Calculated properties

IrCo$_{6}$Ni$_{5}$ [Cmmm]
functional: HSE06
net magnetic moment: 1.38 μB/atom

In$_{2}$TiN$_{3}$ [Cmmm]
functional: GGA-PBEsol
lowest optical phonon at the zone centre (negative if imaginary): -126.1 cm⁻¹

Mo3Co4Ni5 [P4/mmm], -2.25% uniaxial strain along [110]
functional: r²SCAN
lattice constant a: 3.524 Å
lattice constant c: 11.00 Å
density: 9.937 g/cm³
mean distance to the nearest neighbour: 2.458 Å
shortest distance from Ni to its first shell of neighbours: 2.458 Å
longest distance from Ni to its first shell of neighbours: 2.597 Å

Ge$_{2}$N$_{2}$O [Cmc2$_{1}$], [100]–[010] shear strain: +1.12%
functional: GGA-PBEsol
calculated smallest direct gap: 2.847 eV

Co$_{4}$Ni$_{3}$Ga [I4/mmm]
functional: r²SCAN
calculated band gap: 0.00 eV

Ag7Al [Pmmm]
functional: PET-OMAD-S (machine-learned potential)
volume: 16.4 Å³/atom

FeZn$_{6}$ [Fm$\bar{3}$m], FM spin arrangement
functional: GGA-PBEsol
formation energy: -0.02 eV/atom

Ga$_{6}$PAs$_{5}$ [R3]
functional: SCAN
mean electron effective mass: 0.06 m_e